Computed values

Crystal  Space group  Theory  Remark  Result
Cs2SbCl7  Fm-3m  r2SCAN+rVV10  -  calculated energy band gap 0.88 eV
SrFeSn3  I4mm  DFT (r2SCAN)  -  ε_2 at 3 eV excluding the intraband (Drude) term 14; ε_2 at 5 eV excluding the intraband (Drude) term 7.0
K3Hg2Cl7  I4/mmm  r2SCAN+rVV10  -  hole effective mass m_h* in the (001) plane 0.84 mₑ
K2AgAl3F12  R-3m  DFT (r2SCAN)  -  K 3p electron count per atom (filled states) 6.0; occupied K 3p band center relative to the valence band maximum -12.08 eV; Ag 4d electron count per atom (filled states) 10; occupied Ag 4d band center relative to the valence band maximum -0.54 eV; Al 3p electron count per atom (filled states) 0.5; occupied Al 3p band center relative to the valence band maximum -6.11 eV
Zn3GeF8  Cm  DFT (r2SCAN)  -  average net Bader charge per Zn atom 1.52 e; average net Bader charge per Ge atom 1.55 e; average net Bader charge per F atom -0.76 e
C18H20N2O14S2  P-1  r2SCAN+rVV10  -  energy above the hull (EAH) 184 meV/atom; cohesion energy 4.86 eV per atom; mass density 1.73 g/cm³
Nb2RhPd6  C2/m  DFT (r2SCAN)  -  ⟨ε_2^inter⟩ (800–2500 nm) 51
Ba2ThPuS6  P21/c  r2SCAN+rVV10  -  Pu 5f electron count per atom (filled states) 5.0; occupied Pu 5f band center relative to the valence band maximum -1.20 eV; S 3p electron count per atom (filled states) 4.8; occupied S 3p band center relative to the valence band maximum -1.63 eV
ScCuSn  P-62m  hybrid DFT (HSE06)  -  calculated energy band gap 0.00 eV
Sr3Mg2Ag4  C2/m  DFT (r2SCAN)  -  ε_2 at 0.5 eV excluding the intraband (Drude) term 70; ε_2 at 0.75 eV excluding the intraband (Drude) term 39; ε_2 at 1 eV excluding the intraband (Drude) term 29; ε_2 at 1.25 eV excluding the intraband (Drude) term 22; ε_2 at 1.5 eV excluding the intraband (Drude) term 17; ε_2 at 2 eV excluding the intraband (Drude) term 9.7
Y3Mg3ZnAl2  P-62m  DFT (r2SCAN)  -  magnitude of e²qQ/h at the Al site 4.84 MHz; frequency of the uppermost Al NQR line 1.45 MHz
In2Zr2TiS6  C2/m  hybrid DFT (HSE06)  -  largest sphere-integrated Ti moment magnitude 0.97 μ_B
NaNpF4  I4_1/amd  hybrid DFT (HSE06)  -  calculated smallest direct band-gap energy E_g,dir 3.50 eV
Hf2Mo3B4  Pnma  DFT (r2SCAN)  -  Hf 5d projected DOS at the Fermi level (states/eV per Hf atom) 0.23; Mo 4d projected DOS at the Fermi level (states/eV per Mo atom) 0.40; B 2p projected DOS at the Fermi level (states/eV per B atom) 0.055
C22H12MnO8  P-1  hybrid DFT (HSE06)  -  calculated energy band gap 3.24 eV
Zr2CoPdCu2In2  P-4m2  DFT (r2SCAN)  -  elastic tensor component C11 226 GPa; elastic tensor component C12 62.7 GPa; elastic tensor component C13 116 GPa; elastic tensor component C33 177 GPa; elastic tensor component C44 81.2 GPa; elastic tensor component C66 34.4 GPa
Rb3HoAc2Te6  C2/m  r2SCAN+rVV10 shifted to the HSE06 gap  4f levels left out  calculated offset of the absorption onset above the band gap 0.50 eV; direct optical absorption onset E_onset at 10 μm⁻¹ 3.03 eV; 589 nm absorption coefficient due to k-conserving transitions 0.00 per μm; limiting efficiency of a 0.5-micrometre-thick solar cell based on the direct absorption spectrum 5.1 %
Mn2Al3  I4/mmm  DFT (r2SCAN)  -  electric field gradient V_zz at Mn 4.73 ×10²¹ V/m²; EFG asymmetry (Mn) 0.00; magnitude of e²qQ/h at the Mn site 37.7 MHz; frequency of the uppermost Mn NQR line 11.3 MHz
EuAuP  P6_3/mmc  r2SCAN+U  -  site-averaged Eu spin moment (incl. induced contributions) 7.01 μ_B
FrZn2HP2O8  Cmce  DFT (r2SCAN)  -  average net Bader charge per Fr atom 0.94 e; average net Bader charge per Zn atom 1.41 e; average net Bader charge per H atom 0.66 e; average net Bader charge per P atom 3.87 e; average net Bader charge per O atom -1.52 e
ZrSnS3  Pnma  r2SCAN+rVV10  -  calculated direct-gap volume deformation potential a_V 3.18 eV; bulk modulus 30.3 GPa
K2TlNi3F12  R-3m  r2SCAN+U  -  formation energy -2.33 eV per atom
Rb2PoBr6  I4/m  r2SCAN shifted to the HSE06 gap+SOC  -  ordinary-ray index of refraction at a wavelength of 589 nm 2.47; refractive index n_c at 589 nm 2.43
LaAgGa  Pmma  DFT (r2SCAN)  -  electric field gradient V_zz at Ga 1.71 ×10²¹ V/m²; EFG asymmetry (Ga) 0.56; magnitude of e²qQ/h at the Ga site 7.06 MHz; frequency of the uppermost Ga NQR line 3.71 MHz